Calculated properties

[r2SCAN, with a core hole] Ti5Ir3 (P4/mmm), element: Ir: average Ir 4f7/2 core-electron binding energy (CEBE) in the core-hole approach = 60.76 eV, range of Ir 4f7/2 core-level binding energies across sites = 0.04 eV
[r2SCAN, with a core hole] Gd2MgIr2 (Immm), element: Ir: average Ir 4f7/2 core-electron binding energy (CEBE) in the core-hole approach = 59.54 eV, range of Ir 4f7/2 core-level binding energies across sites = 0.00 eV